[r2SCAN] Cd2TiSnO6 (space group R3), +1% biaxial strain in the (0001) plane: CBM effective mass = 0.36 m₀